Computed values

MgZnS2 (magnesium zinc sulfide) (space group P-4m2) | r2SCAN+rVV10 | mass density: 3.06 g/cm^3 | formation energy ΔEcp relative to the most competing phases: 46 meV atom⁻¹ | crystal binding energy relative to isolated atoms: 3.70 eV/atom
C49 hafnium digermanide | r²SCAN | mass density: 10.05 g/cm^3 | formation energy ΔEcp relative to the most competing phases: -22 meV atom⁻¹ | total density of states (TDOS) at EF: 0.261 per eV per atom